When MgCO3 (P321) is calculated with r2SCAN, the mean on site force constant (Mg) is 146 N/m, the mean on site force constant (C) is 937 N/m and the mean on site force constant (O) is 420 N/m.